the reaction Si(CH3)3(OC(CF3)(CHC(CF3)(O)))* → hfac* + Si(CH3)3* on Ir(111), hfac: hexafluoroacetylacetonate by rev-vdW-DF2 (remark: not checked against measurements) => energy of reaction with all species adsorbed separately 0.01 eV
reaction Mo((CH3)3CN)* + O* → Mo(CH3C(CH2)(CH3)N)* + OH* on Mo(110) by RPBE//rev-vdW-DF2 (remark: this method puts whole depositions too far uphill; a bond is so stretched that an adsorbate may be little more than its pieces; a ligand is bound by another atom than usual) => energy of reaction with all species adsorbed separately 1.16 eV
elementary step cyclo[C(CHCH$_2$)CHCHCHCH]* + O* -> cyclo[C(CHCH)CHCHCHCH]* + OH* on the Rh(211) surface by r²SCAN+rVV10//rev-vdW-DF2 (remark: not checked against measurements; the slab's lower magnetic state isn't used) => energy of reaction with all species adsorbed separately 0.02 eV
amorphous phase of Si$_3$N$_4$, reaction Si-N + NH3 → Si-NH2 + H-N of one molecule with one Si-N bond, at one 1.74 Å bond picked as typical, with the attacked Si bonded to 4 N, and the leaving N to 3 Si at angles of 118° and 124° to the bond by PBE0-D3(BJ) on r²SCAN+rVV10 geometries (remark: the same calculation in r2SCAN+rVV10 missed its lab check on reaction energies; a learned potential made the glass; other bonds change too; the attacked bond doesn't fully break) => net reaction energy E$_{rxn}$ (reference: molecule in vacuum and empty glass matrix, negative values favorable) 2.11 eV
cyclo[CH(SiCl)CHCHCHCH]* decomposition to adsorbed cyclopentadienyl and SiCl* over Si-terminated tetragonal MoSi$_2$(112) by r²SCAN+rVV10//rev-vdW-DF2 (remark: not checked against measurements; the surface itself rearranges) => energy of reaction with all species adsorbed separately 0.35 eV
the reaction Al(N(CH3)2)2* + TiI4* → Al(N(CH3)2)2I* + TiI3* on Al-terminated γ-TiAl(110) by RPBE//rev-vdW-DF2 (remark: this method puts whole depositions too far uphill; may include the slab's own magnetism; an adsorbed state has a lower form, perhaps behind a barrier) => energy of reaction with all species adsorbed separately -1.05 eV
model native oxide of W: a-WO$_3$, 4.1 OH nm⁻², reaction OH* + H2 → H* + H2O, 1.46 nm² cell by ωB97M-V//r²SCAN+rVV10 (remark: not checked against measurements; one patch of a glass that a learned potential made) => overall energy change of reaction from isolated reactants to isolated products 1.02 eV
reaction Ru(chd)(CO)* → Ru(CO)* + chd* on Ru(10-15), chd: 1,3-cyclohexadiene by RPBE//rev-vdW-DF2 (remark: this method puts whole depositions too far uphill) => energy of reaction with all species adsorbed separately -0.50 eV
reaction Al(Me-amd)Cl2* → Al(Me-amd)Cl* + Cl* on Al-terminated θ-CuAl2(001), Me-amd: N,N'-dimethylacetamidinate by rev-vdW-DF2 (remark: this method puts whole depositions too far uphill) => energy of reaction with all species adsorbed separately 0.00 eV
otherwise clean Si0.5Ge0.5(001)-2×1, strained to the lattice of Si (−2.0%), reaction Cl* + H* → HCl(g) (recombinative desorption) at the two atoms of one dimer (Ge-Cl and Ge-H), 2.36 nm² cell by HSE06-D3(BJ)//r²SCAN+rVV10 (remark: not checked against measurements; one random arrangement of the alloy; the reference surface relaxed to a lower form) => reaction energy with products at infinite separation 1.82 eV, reaction energy with products still adsorbed 1.58 eV, E$_{des}$ (product) 0.25 eV
dissociation step Mo(NH)F(ad) → MoF(ad) + NH(ad) on β-Mo$_2$N(001) with mixed Mo/N termination by r²SCAN+rVV10//rev-vdW-DF2 (remark: this method puts whole depositions too far uphill) => energy of reaction with all species adsorbed separately 0.64 eV
clean Si(001)-2×1, reaction 2 Sb (top layer) → Sb2(g) + a dimer vacancy (desorption of a group V dimer) at the two atoms of one dimer (bare Sb and bare Sb), 2.36 nm² cell by RPBE//r²SCAN+rVV10 (remark: not checked against measurements; its electronic state is in doubt) => reaction energy with products at infinite separation 4.42 eV
the reaction AlH2I* → AlH2* + I* on Al-terminated Al3Ta(110) by rev-vdW-DF2 (remark: this method puts whole depositions too far uphill) => energy of reaction with all species adsorbed separately 0.43 eV
surface reaction CpAl(N(CH$_3$)$_2$)2(ads) → Al(N(CH$_3$)$_2$)2(ads) + Cp(ads) on Al/Co-terminated CoAl(110) by optB88-vdW//rev-vdW-DF2 (remark: this method puts whole depositions too far uphill; the program warned about an electronic state) => energy of reaction with all species adsorbed separately -0.06 eV
the reaction CHNH2* → CHNH* + H* on Si/Ti-terminated Ti5Si3(0001) by r²SCAN+rVV10//rev-vdW-DF2 (remark: not checked against measurements; run without spin, with rev-vdW-DF2's change with spin added; the program warned about an electronic state) => energy of reaction with all species adsorbed separately -1.79 eV
a-Al$_2$O$_3$ (7.2 OH/nm²), reaction [C2H5O]* + MoO2Cl2 → Cl* + [C2H5O]MoO2Cl at a full inhibitor layer of ethanol (bound by EtOH + OH* → C2H5O* + H2O; 5.4 per nm²), 1.11 nm² cell by optB88-vdW//r²SCAN+rVV10 (remark: not checked against measurements; one patch of a glass that a learned potential made; the slab has a lower form) => ΔE$_{rxn}$ (separated reactants → adsorbed products) -0.85 eV
a-SiCN:H with 39 at.% H (modeled as Si$_{36}$N$_{22}$C$_{28}$H$_{54}$), reaction Si-H + CH3OH → Si-OCH3 + H2 of one molecule with one Si-H bond, at one 1.49 Å bond picked as typical, with the attacked Si bonded to 2 H and 2 C, and the leaving H to 1 Si by PBE0-D3(BJ) on r²SCAN+rVV10 geometries (remark: the same calculation in r2SCAN+rVV10 missed its lab check on reaction energies; the glass is a bond-switching model) => reaction energy (relative to the gas-phase molecule and pristine glass, by-product in the gas phase, negative if exothermic) -0.85 eV
the reaction SiCl3N(C(CH3)(NCH3))(CH3)* → SiCl2N(C(CH3)(NCH3))(CH3)* + Cl* on Si-terminated CoSi2(111) by optB88-vdW//rev-vdW-DF2 (remark: not checked against measurements; a lower, chelated state may have been missed) => energy of reaction with all species adsorbed separately -1.47 eV
dissociation of adsorbed CH$_2$CH into adsorbed C$_2$H$_2$ and adsorbed H on the Ru/Si-terminated (110) surface of CsCl-type RuSi by RPBE//rev-vdW-DF2 (remark: not checked against measurements) => energy of reaction with all species adsorbed separately 0.54 eV
amorphous SiO$_2$ surface bearing 4.1 Si-CH$_3$ groups per square nanometer, etch step (*O)2Si(CH3)2 + HCl(g) → (*O)SiCl(CH3)2 + *OH (HCl breaking the Si-O back bond), at the Si that starts bonded to O at 1.64, O at 1.65, C at 1.84 and C at 1.85 Å, whose 1.65 Å bond breaks, 1.45 nm² cell by RPBE//r²SCAN+rVV10 (remark: not checked against measurements; may include the release of crowding strain; one patch of a glass that a learned potential made; one site of one small amorphous model) => ΔE$_{rxn}$ from isolated reactants to product 0.81 eV
hydroxylated monoclinic ZrO$_2$ ($\bar{1}$11) surface with a bridging OH density of 4.5 nm⁻², reaction C6H11* + H2O → C6H12O + H* at a full inhibitor layer of 3-hexyne (bound by hexyne + H* → C6H11*; 3.0 per nm²), 1.33 nm² cell by rev-vdW-DF2//r²SCAN+rVV10 (remark: r2SCAN+rVV10 missed its lab check on layers' densities and losses) => ΔE$_{rxn}$ (separated reactants → adsorbed products) -0.24 eV, overall energy change of reaction from isolated reactants to isolated products 0.45 eV, byproduct desorption energy, E$_{des}$ 0.69 eV
a-HfO$_2$ (6.7 OH/nm²), reaction [C6H13S]* + HfCp(NMe2)3 → NMe2* + [C6H13S]Hf(C5H5)(NMe2)2 (HfCp(NMe2)3 = (cyclopentadienyl)tris(dimethylamido)hafnium) at a full inhibitor layer of hexanethiol (bound by HexSH + OH* → C6H13S* + H2O; 4.2 per nm²), 1.19 nm² cell by r²SCAN+rVV10 (remark: not checked against measurements; in the adsorbed product the ligand only bridges to the surface; one patch of a glass that a learned potential made; other bonds change too) => ΔE$_{rxn}$ (separated reactants → adsorbed products) 1.93 eV
otherwise clean Si$_{0.75}$Ge$_{0.25}$(001)-(2×1) coherently strained to Si (−1.0% strain), reaction H* + H* → H2(g) (recombinative desorption) at the two atoms of one dimer (Ge-H and Ge-H), 2.36 nm² cell by rev-vdW-DF2//r²SCAN+rVV10 (remark: not checked against measurements; one random arrangement of the alloy; other bonds change too; the surface rearranged as it relaxed) => reaction energy with products at infinite separation 0.90 eV, reaction energy with products still adsorbed 0.83 eV, E$_{des}$ (product) 0.07 eV
step NH(ad) + O(ad) → OH(ad) + N(ad) on the Si termination of PtSi(011) (axis convention b < a < c) by optB88-vdW//rev-vdW-DF2 (remark: not checked against measurements; the surface itself rearranges) => energy of reaction with all species adsorbed separately 0.30 eV